First-principles data

At the ωB97M-V/SMD//B3LYP-D4 with no outer waters level, aqueous [Cu(C6H4O2)2]³⁻ (roughly seesaw, singlet, ligand bound by 4 phenolic O; ligand, in any protonation state: catecholate) shows an intrinsic atomic orbital partial charge on copper of 0.66 e and a mean intrinsic atomic orbital charge per catecholate ligand of -1.83 e.
According to r2SCAN-D4/SMD//B3LYP-D4, the aqueous cleavage of the Si-N bond of Si(NHSiH<sub>3</sub>)(NH<sub>2</sub>)<sub>2</sub>-NHSiH<sub>3</sub> (a cluster model of silicon nitride) by the HO<sub>2</sub>⁻ anion with its O-O bond intact (3 extra explicit H2O, [etchant] = 1 M, associative pathway) (remark: this method missed its lab check; ωB97M-V's Si-N barriers are far below those from measured etch rates) has a largest free energy barrier at 25 °C measured from the reactants or any preceding minimum of 40.3 kJ/mol and a log10 of the per-bond transition state theory rate in s⁻¹ at 25 °C in 1 M etchant of 5.7.